We ran r2SCAN+rVV10 on a surface O atom (bonded to 2 Hf; 1.0 Å below the adsorbate-free surface's top heavy atom) beside the adsorbed product of the step O-H* + O-Hf(NEtMe)3* → (O)2Hf(NEtMe)2* + HNEtMe (earlier: Hf(NEtMe)4 binds at O-H and loses NEtMe as HNEtMe) on amorphous HfO2 with 6.7 OH per nm² (coverage 0.84 per nm²) (remark: one small patch, and a learned potential made the glass; the product may have lower forms) and found that its internuclear distance of the oxygen-hafnium bond is 1.97 Å.